Calculated properties

When an ordered monolayer of the sulfonic acid C6H6O3S (R-SO3H → RSO3* + H*, R = phenyl, H* on a surface anion) on bare m-ZrO₂(001) surface is calculated with rev-vdW-DF2 (remark: this kind of calculation missed its lab check; at one density or more, includes a rearrangement of the surface), the optimal packing density in terms of energy per molecule, comparing 2.48 and 3.73 is 2.48 molecules/nm².
When gaseous In(NH2)2 (name: diamidoindium) is calculated with G0W0@ωB97X-D3(BJ)//ωB97X-D3(BJ) (remark: not checked against measurements), the binding energy of occupied level 7, counted from the highest, with levels of like energy grouped is 14.2 eV, the binding energy of occupied level 8, counted from the highest, with levels of like energy grouped is 15.7 eV, the binding energy of occupied level 9, counted from the highest, with levels of like energy grouped is 23.7 eV, the binding energy of occupied level 10, counted from the highest, with levels of like energy grouped is 24.2 eV and the binding energy of occupied level 11, counted from the highest, with levels of like energy grouped is 25.9 eV.
When the gas-phase dissociative electron attachment e⁻ + GeCl3(hfac) → GeCl3 + hfac⁻ (hfac: hexafluoroacetylacetonato) is calculated with ωB97M-V//ωB97X-D3(BJ) (remark: not checked against measurements), the reaction threshold energy from thermochemistry at 0 K is -1.04 eV.
We ran r²SCAN+rVV10 on a 180° domain wall on the (010) plane of Pca2_1 Hf₀.₅Zr₀.₅O₂ (with the tetragonal pattern kept and the polar layers shifted by half a cell, cations ordered in planes that alternate along a) (remark: not checked against measurements) and found that its calculated band gap (of a single domain, on the supercell's k-mesh) is 4.6 eV, its calculated band gap (with the walls, on the supercell's k-mesh) is 4.6 eV, its ΔE_VBM relative to a single domain is 0.05 eV and its conduction-band edge shift relative to a single domain is 0.02 eV.
When a free-standing 0.48 nm thick (110) film of ScAl (Pm-3m) (2 atomic layers, 300 K, current along [001]) is calculated with RPBE on rescaled r²SCAN geometries (remark: not checked against measurements), the width-normalised ballistic conductance for a chemical potential shift of -0.2 eV is 3.13 G₀/nm, the width-normalised ballistic conductance for a chemical potential shift of -0.1 eV is 3.31 G₀/nm, the width-normalised ballistic conductance for a chemical potential shift of +0.1 eV is 4.11 G₀/nm and the width-normalised ballistic conductance for a chemical potential shift of +0.2 eV is 3.81 G₀/nm.
We ran harmonic transition-state theory on rev-vdW-DF2 on the reaction HCHO* → HCO* + H* on Ru(0001) precovered with 1.3 dmpd per nm² (1.59 nm² cell, dmpd: 2,4-dimethylpentadienyl) (remark: this method missed its lab check on clean surfaces' barriers; an adsorbed state may be short-lived) and found that its 300 °C reverse rate constant per site at unit coverages, log10(k/s⁻¹) is 7.1.
When gaseous Rh(C2H4)(CO) (name: carbonyl(ethylene)rhodium) is calculated with G0W0@ωB97X-D3(BJ)//ωB97X-D3(BJ) (remark: not checked against measurements), the binding energy of occupied level 1, counted from the highest, with levels of like energy grouped is 8.1 eV, the binding energy of occupied level 2, counted from the highest, with levels of like energy grouped is 8.2 eV, the binding energy of occupied level 3, counted from the highest, with levels of like energy grouped is 8.5 eV, the binding energy of occupied level 4, counted from the highest, with levels of like energy grouped is 8.8 eV, the binding energy of occupied level 5, counted from the highest, with levels of like energy grouped is 9.3 eV and the binding energy of occupied level 6, counted from the highest, with levels of like energy grouped is 10.9 eV.
We ran HSE06 on r²SCAN geometries on an O atom (neighbours Zn at 1.89 Å (which has 4 O), Zn at 1.96 Å (4 O), Zn at 2.07 Å (5 O), In at 2.24 Å (6 O); 3.65 Å from the defect) at an O vacancy holding one H (charge -1; as H on metal; the missing O was bonded to 2 In and 2 Zn; nearest metals Zn at 1.8 Å, In at 2.3 Å, In at 2.4 Å, Zn at 2.7 Å and Zn at 3.6 Å) in amorphous indium-zinc oxide (1:5 In:Zn) (remark: such values missed their lab check; a learned potential made the glass; it may ionize in a larger cell; metals trap two of the electrons, and in HSE06 such forms are almost never as stable as charge +1) and found that its oxygen-17 quadrupolar coupling C_Q is -2.85 MHz and its η (EFG) is 0.48.
We ran r2SCAN meta-GGA on an O atom (bonded to 3 Zn; 3.06 Å from the defect) at an O vacancy (charge +2; the missing O was bonded to 1 In and 3 Zn; nearest metals Zn at 2.0 Å, Zn at 2.0 Å, In at 2.4 Å, Zn at 2.5 Å and Zn at 2.9 Å) in amorphous In-Ga-Zn oxide (In:Ga:Zn = 1:3:6) (remark: such values missed their lab check; a learned potential made the glass) and found that its oxygen-17 quadrupolar coupling C_Q is 3.57 MHz and its η (EFG) is 0.39.
We ran PBEsol on HSE06 geometries on substitutional Se on the As site next to substitutional O on the As site (Se_As–O_As) in zinc blende GaAs (F4̄3m) (charge +1, spin 1/2, about Cs symmetry, nucleus: As with 4 Ga at 2.45 to 2.46 Å, 6.22 Å from the atom with the most spin, mean of 2 alike) (remark: this charge is never the stable one) and found that its atomic spin population (Voronoi partitioning) is 0.019 electrons.
We ran rev-vdW-DF2 on the reaction Si3H8* + F* → SiH3SiH2SiH2* + HF* on Si-terminated MnP-type RhSi(011) (axes b < a < c) precovered with 10.1 F per nm² (1.58 nm² surface supercell) (remark: this method missed its lab check on clean surfaces' barriers; the layer has a lower arrangement that the search missed; the surface itself rearranges; the layer rearranges into a lower form than its reference; may include a further rebuilding of the surface; only an estimate, as no saddle converged; it binds differently on the clean surface; the clean surface's value is doubtful) and found that its change in apparent activation energy relative to the clean surface, both measured from the gas phase is 1.78 eV.
When the reaction Rh(C2H4)2(Cp)* → Rh(C2H4)2* + (Cp)* on Rh(100) is calculated with rev-vdW-DF2 (remark: this method puts whole depositions too far uphill; an adsorbate's ring lies on the surface, and has nearly left its metal), the ΔE_r (each adsorbed species calculated separately) is -1.25 eV.
We ran DLPNO-CCSD(T)/CBS//B3LYP-D4 plus ωB97M-V/SMD solvation on the oxidation of the Si–Si bond in the silicon cluster model SiH(SiH₃)₂-SiH₃ by HO₂⁻ in aqueous solution (non-concerted oxidation, 1 mol dm⁻³ etchant, no further explicit water molecules) (remark: this method missed its lab check; with so few waters the barrier may be far off) and found that its free energy of activation ΔG_act (25 °C, max. rise from reactants or any prior minimum) is 25.5 kJ/mol and its base-10 logarithm of the per-bond Eyring rate in s⁻¹ at 25 °C and an etchant concentration of 1 mol L⁻¹ is 8.3.
We ran HSE06+D3(BJ) on a W vacancy (V_W) close to the interface between amorphous HfO₂ and the underlying monolayer WS₂ (interface 2, 3.1 Å into the single-layer WS₂, bonded to 6 S) (remark: one site in one model; the carrier is trapped on other atoms nearby; not converged with the cell's size; this method missed its lab check) and found that its disproportionation energy U_eff for 2 D^q → D^(q+1) + D^(q−1), q = +1 is 0.06 eV, its disproportionation energy U_eff for 2 D^q → D^(q+1) + D^(q−1), q = 0 is -0.01 eV and its disproportionation energy U_eff for 2 D^q → D^(q+1) + D^(q−1), q = -3 is 0.58 eV.
When the first transition state in the aqueous cleavage of the Si-N bond of SiCl(OH)2-NHSiH3 (a cluster model of nitride with leftover Cl) by HF with H3PO4 (3 further explicit waters, etchant at 1 mol/L, its parts already together, associative path; at this point: Si-O forms and H transfer) is calculated with ωB97M-V/SMD//B3LYP-D4, the Si–N(leaving group) Wiberg bond index is 0.81, the intrinsic atomic orbital partial charge on the central silicon atom is 1.71 e, the IAO partial charge of the leaving nitrogen atom is -1.19 e and the forming-bond Si–O Wiberg index is 0.21.
We ran r²SCAN+rVV10 on the reaction La(CF3COO)* + F* + CF3COOH(g) → La(CF3COO)2* + HF(g) at a top La atom (originally bonded to 9 F) on LaF3(0001) (1.33 nm² cell) (remark: not checked against measurements) and found that its ligand uptake energy (negative = exothermic) is -0.39 eV.
We ran rev-vdW-DF2 on the bond scission of adsorbed Al(CH₂CHCH₂)I that gives AlI* and CH₂CHCH₂* on the Al-terminated (100) surface of NiAl (remark: this method missed its lab check; the saddle has no imaginary mode on a rigid slab; the barrier may be too low, as DFT didn't follow the whole path) and found that its E_a from the adsorbed reactant is 0.17 eV.
We ran r²SCAN on r²SCAN+rVV10 geometries on iodine-doped 2H-MoSe₂ (P63/mmc) at a doping concentration of 2.0×10²¹ cm⁻³ (6.25% of Se sites) (neutral dopants periodically arranged in the layered bulk, cell fixed to the undoped r2SCAN+rVV10 one, spin-orbit interaction omitted) (remark: the same calculation in HSE06 missed its lab check) and found that its calculated doped-minus-undoped band gap difference using the host-like band edges is -0.179 eV.
When SiHCl₃(ads) → SiCl₃(ads) + H(ads) on NbSi₂(101̄2) (Si termination, I precoverage 5.2 nm⁻²) (1.53 nm² surface supercell) is calculated with RPBE//rev-vdW-DF2, the apparent activation barrier, referenced to the gas-phase reactant is 1.67 eV.
When substitutional Tc on the Ti site (Tc_Ti) in rutile (TiO₂) (charge +1, spin 1, about C2 symmetry, nucleus: Ti with 6 O at 1.93 to 1.99 Å, 3.58 Å from the atom with the most spin, mean of 2 alike) is calculated with r²SCAN on HSE06 geometries (remark: hardly checked against measurements for such a metal; in a test radical the isotropic part was over 25% off the all-electron value), the ⁴⁷Ti isotropic hyperfine coupling constant is -1.47 MHz and the ⁴⁷Ti anisotropic hyperfine coupling b (A∥ = a + 2b) is -0.24 MHz.
When substitutional Mn on the Ta site (Mn_Ta) in hexagonal TaN (P6̄2m) (lowest-energy inequivalent site) is calculated with r2SCAN meta-GGA (remark: not checked against measurements; may not be converged with the cell's size), the heat of solution of manganese (references: bulk Mn and bulk Ta) is 1.57 eV.
When Si–vacancy pair on the W sublattice in tetragonal WSi₂ (I4/mmm) is calculated with r2SCAN meta-GGA (remark: not checked against measurements; a lower path may exist), the ΔV_m for basal-plane hops is 9.2 Å^3, the Vineyard prefactor of the jump rate, basal-plane hop is 17 THz and the absolute value of the imaginary vibrational frequency at the transition state for diffusion within the basal plane is 3.2 THz.
We ran r²SCAN+rVV10 on the reaction Se-Se + H2S → Se-SH + H-Se of one molecule with one Se-Se bond in amorphous-phase GeSe₂ (at one 2.35 Å bond picked as typical, with the attacked Se bonded to 1 Se and 1 Ge, and the leaving Se to 1 Se and 1 Ge at an angle of 94° to the bond, at the transition state) (remark: a learned potential made the glass; the highest of 2 saddles; leaves out any barrier to the bond's final parting; a higher saddle may lie on the way) and found that its Bader charge on Se at the site of attack is -0.17 e, its partial charge (Bader) on the leaving Se is 0.06 e, its Bader charge on the S atom of the molecule is -0.36 e and its net Bader charge on the transferring H is 0.09 e.
We ran r2SCAN meta-GGA on B on Ge's site next to a vacancy of Si in zinc-blende SiGe (F-43m) (an ordered alloy, charge +1, C3v symmetry, local vibrational mode: the 3rd highest of 4, in a phonon gap) and found that its mode kinetic energy fraction on the 3rd-largest contributor of 3 nearby Ge atoms is 0.06 and its angle between ⟨111⟩ and the displacement of the defect B atom is 1 degrees.
We ran rev-vdW-DF2 on the reaction H2* + Cl* → HCl* + H* on Si-terminated C54-TiSi2(111) precovered with 10.3 Cl per nm² (1.36 nm² surface supercell) (remark: this method missed its lab check on clean surfaces' barriers; the surface itself rearranges; the layer rearranges into a lower form than its reference; an adsorbed state may be short-lived; the layer has a lower arrangement that the search missed; the barrier may be far too high, as the path may not begin at the reactant's lowest pose; may include a further rebuilding of the surface; a lower path, on which other bonds change too, may exist) and found that its activation energy relative to the separately adsorbed reactants is 1.51 eV and its reverse activation barrier from the separately adsorbed products is 1.27 eV.
When gaseous Ir(CO)3(NO) (name: tricarbonyl(nitrosyl)iridium) is calculated with G0W0@ωB97X-D3(BJ)//ωB97X-D3(BJ) (remark: not checked against measurements), the binding energy of occupied level 7, counted from the highest, with levels of like energy grouped is 19.4 eV, the binding energy of occupied level 8, counted from the highest, with levels of like energy grouped is 19.7 eV, the binding energy of occupied level 9, counted from the highest, with levels of like energy grouped is 22.8 eV, the binding energy of occupied level 10, counted from the highest, with levels of like energy grouped is 35.3 eV and the binding energy of occupied level 11, counted from the highest, with levels of like energy grouped is 36.3 eV.
We ran ωB97M-V/SMD//B3LYP-D4 on SiF₃-CH₂SiH₃ Si-C bond oxidation by aqueous H₂SO₅, cluster model of SiC or SiCO (3 extra explicit H2O, preassociated etchant at 1 mol/L, multistep oxidation) (remark: this method missed its lab check; B3LYP-D4 and ωB97M-V disagree, so the saddle may be misplaced; probably too high, as this functional overestimates saddles with a long O-O bond) and found that its free energy of activation ΔG_act (25 °C, max. rise from reactants or any prior minimum) is 148.5 kJ/mol and its lg(k/s⁻¹) per bond from Eyring theory at 25 °C and c(preassociated etchant) = 1 mol/L is -13.2.
When substitutional Re on the Zr site in amorphous Zr₄₁Si₁₁N₄₈ (mean value over the sites sampled) is calculated with RPBE on r²SCAN geometries (remark: not checked against measurements; a learned potential made the glass; some hops don't start from their lowest state; sites were chosen for an easy hop of the host's atom), the solute–vacancy binding energy for an adjacent Zr vacancy (positive = attraction) is -0.17 eV, the energy barrier for hopping into an adjacent Zr vacancy is 1.68 eV and the difference in vacancy-mediated diffusion activation energy from Zr self-diffusion, taken as barrier difference less vacancy binding energy is -0.32 eV.
We ran rev-vdW-DF2 on the band of the N-H stretch of hydrogen-bonded NH2 bonded to Hf and Si (one mode per cell) at the reacting site after the step N-H* + HfI4 → N-HfI3* + HI on β-Si3N4(0001) with 6.0 NH2 and 6.0 NH per nm² (1.5 nm² cell) (remark: not checked against measurements; the product may have lower forms) and found that its IR intensity per cell with the field normal to the surface is 18 km/mol.
We ran HSE06 hybrid DFT on tetragonal (P42/nmc) Hf0.75Zr0.25O2 with Si on 3.12% of the cation sites (stress-free, one quasi-random Hf23Zr8SiO64 cell) (remark: not checked against measurements; the tetragonal cell is distorted, and is tetragonal only on average) and found that its one third of the trace of the optical dielectric tensor is 4.44.
We ran RPBE//rev-vdW-DF2 on the elementary step CH₂CH* → CH₂C* + H* on the Al/Cu-terminated θ-CuAl₂(101) surface (remark: the surface itself rearranges) and found that its E_a from the adsorbed reactant is 1.62 eV.
We ran LAK on r²SCAN geometries on a Zn atom (bonded to 4 O; 3.46 Å from the defect) at interstitial H (charge -1; as H on metal; nearest metals Zn at 1.6 Å, Zn at 1.7 Å, Zn at 2.7 Å, In at 2.9 Å and Zn at 3.2 Å) in amorphous indium-zinc oxide (1:3 In:Zn) (remark: such values missed their lab check; a learned potential made the glass; usually not the lowest form at this charge; includes a lasting rearrangement of the glass) and found that its C_Q(⁶⁷Zn) is 16.7 MHz.